{"compound": "Lu2ZnGe2", "space_group": "Immm", "method": "MACE-MPA-0 (machine-learned potential)", "isotropic shear modulus μ (Hill approximation) [GPa]": 49.80, "VRH-averaged elastic modulus E [GPa]": 124.9, "isotropic Poisson ratio (VRH)": 0.254, "longitudinal wave velocity of the polycrystalline aggregate [km/s]": 4.043, "transverse wave speed c_T in a polycrystalline solid [km/s]": 2.323, "Debye characteristic temperature from elastic data [K]": 282.1}
{"compound": "rhombohedral TlSbF6", "space_group": "#166", "system": "relaxed from R-3m", "method": "PET-MAD-S 1.6 (machine-learned potential)", "isotropic shear modulus μ (Hill approximation) [GPa]": 9.11, "VRH-averaged elastic modulus E [GPa]": 23.71, "elastic stiffness constant C11 [GPa]": 40.71, "elastic stiffness constant C12 [GPa]": 16.78, "elastic stiffness constant C13 [GPa]": 7.66, "elastic stiffness constant C33 [GPa]": 35.88}
{"compound": "Sr2PdLi", "space_group": "P4/mmm", "method": "PET-MAD-S 1.6 (machine-learned potential)", "isotropic shear modulus μ (Hill approximation) [GPa]": 11.94, "VRH-averaged elastic modulus E [GPa]": 30.55, "elastic stiffness constant C11 [GPa]": 50.52, "elastic stiffness constant C12 [GPa]": 14.45, "elastic stiffness constant C13 [GPa]": 13.12, "elastic stiffness constant C33 [GPa]": 31.29}
{"compound": "trigonal Ca2Ni3CuSnSi", "space_group": "#156", "system": "lattice fixed to that of Ca2Ni3CuSiGe", "method": "MACE-MPA-0 (machine-learned potential)", "isotropic shear modulus μ (Hill approximation) [GPa]": 34.34, "VRH-averaged elastic modulus E [GPa]": 88.09, "elastic stiffness constant C11 [GPa]": 165.9, "elastic stiffness constant C12 [GPa]": 72.45, "elastic stiffness constant C13 [GPa]": 31.04, "elastic stiffness constant C33 [GPa]": 74.57}
{"compound": "C24H15F6O8PSe8", "space_group": "P-1", "method": "r2SCAN+D3(BJ)", "isotropic shear modulus μ (Hill approximation) [GPa]": 7.52, "VRH-averaged elastic modulus E [GPa]": 19.58, "isotropic Poisson ratio (VRH)": 0.302}
{"compound": "cubic PuZn2", "space_group": "#227", "method": "PET-OMat-S (machine-learned potential)", "isotropic shear modulus μ (Hill approximation) [GPa]": 26.77, "VRH-averaged elastic modulus E [GPa]": 69.40, "elastic stiffness constant C11 [GPa]": 108.6, "elastic stiffness constant C12 [GPa]": 30.79, "elastic stiffness constant C44 [GPa]": 20.76, "isotropic Poisson ratio (VRH)": 0.296}
{"compound": "monoclinic NbPd2CoSi4", "space_group": "#6", "method": "PET-OMat-S (machine-learned potential)", "isotropic shear modulus μ (Hill approximation) [GPa]": 52.37, "VRH-averaged elastic modulus E [GPa]": 139.7, "isotropic Poisson ratio (VRH)": 0.334, "longitudinal wave velocity of the polycrystalline aggregate [km/s]": 5.516, "transverse wave speed c_T in a polycrystalline solid [km/s]": 2.754, "Debye characteristic temperature from elastic data [K]": 378.7}
{"compound": "monoclinic SrCuZnAs2", "space_group": "#5", "method": "PET-OMAD-S (machine-learned potential)", "isotropic shear modulus μ (Hill approximation) [GPa]": 22.79, "VRH-averaged elastic modulus E [GPa]": 60.84, "highest Γ-point phonon frequency of the simulation cell [1/cm]": 212.0, "relative energy E_rel (reference: I-4m2 ordering) [meV per atom]": 1.653, "isotropic Poisson ratio (VRH)": 0.335, "longitudinal wave velocity of the polycrystalline aggregate [km/s]": 3.861}
{"compound": "tetragonal RhNiP", "space_group": "#129", "method": "MACE-MPA-0 (machine-learned potential)", "isotropic shear modulus μ (Hill approximation) [GPa]": 72.92, "VRH-averaged elastic modulus E [GPa]": 198.3, "elastic stiffness constant C11 [GPa]": 319.1, "elastic stiffness constant C12 [GPa]": 206.2, "elastic stiffness constant C13 [GPa]": 173.0, "elastic stiffness constant C33 [GPa]": 378.7}
{"compound": "orthorhombic CsCrS2", "space_group": "#71", "method": "PET-OMat-S (machine-learned potential)", "remark": "doubtful: it relaxed to a cell whose proportions differ from the given one's by over 8%", "isotropic shear modulus μ (Hill approximation) [GPa]": 5.59, "VRH-averaged elastic modulus E [GPa]": 15.23, "isotropic Poisson ratio (VRH)": 0.362, "longitudinal wave velocity of the polycrystalline aggregate [km/s]": 2.733, "transverse wave speed c_T in a polycrystalline solid [km/s]": 1.271, "Debye characteristic temperature from elastic data [K]": 137.3}
{"compound": "rhombohedral LaCdPS", "space_group": "#166", "method": "r²SCAN", "isotropic shear modulus μ (Hill approximation) [GPa]": 26.55, "VRH-averaged elastic modulus E [GPa]": 69.93, "elastic stiffness constant C11 [GPa]": 101.9, "elastic stiffness constant C12 [GPa]": 53.77, "elastic stiffness constant C13 [GPa]": 43.11}
{"compound": "tetragonal TiCr2Pd9", "space_group": "#123", "method": "MACE-MPA-0 (machine-learned potential)", "isotropic shear modulus μ (Hill approximation) [GPa]": 75.64, "VRH-averaged elastic modulus E [GPa]": 195.9, "elastic stiffness constant C11 [GPa]": 230.8, "elastic stiffness constant C12 [GPa]": 129.4, "elastic stiffness constant C13 [GPa]": 123.5, "elastic stiffness constant C33 [GPa]": 220.6}
{"compound": "Zn3HgSe2Te2", "space_group": "Amm2", "method": "PET-OMat-S (machine-learned potential)", "isotropic shear modulus μ (Hill approximation) [GPa]": 19.93, "VRH-averaged elastic modulus E [GPa]": 52.05, "isotropic Poisson ratio (VRH)": 0.306, "longitudinal wave velocity of the polycrystalline aggregate [km/s]": 3.463, "transverse wave speed c_T in a polycrystalline solid [km/s]": 1.831, "Debye characteristic temperature from elastic data [K]": 200.0}
{"compound": "trigonal Pb2SnSSe2", "space_group": "#164", "method": "PET-MAD-S 1.6 (machine-learned potential)", "isotropic shear modulus μ (Hill approximation) [GPa]": 24.97, "VRH-averaged elastic modulus E [GPa]": 64.38, "elastic stiffness constant C11 [GPa]": 83.00, "elastic stiffness constant C12 [GPa]": 29.05, "elastic stiffness constant C13 [GPa]": 40.98, "elastic stiffness constant C33 [GPa]": 70.20}
{"compound": "In2BP2As", "space_group": "Cm", "method": "r²SCAN", "isotropic shear modulus μ (Hill approximation) [GPa]": 44.70, "VRH-averaged elastic modulus E [GPa]": 113.1, "isotropic Poisson ratio (VRH)": 0.266, "H_V (empirical estimate) [GPa]": 6.750, "longitudinal wave velocity of the polycrystalline aggregate [km/s]": 5.310}
{"compound": "hexagonal CaAl2Bi2", "space_group": "#194", "method": "MACE-MPA-0 (machine-learned potential)", "isotropic shear modulus μ (Hill approximation) [GPa]": 18.97, "VRH-averaged elastic modulus E [GPa]": 48.95, "elastic stiffness constant C11 [GPa]": 68.77, "elastic stiffness constant C12 [GPa]": 30.45, "elastic stiffness constant C13 [GPa]": 25.99, "elastic stiffness constant C33 [GPa]": 52.45}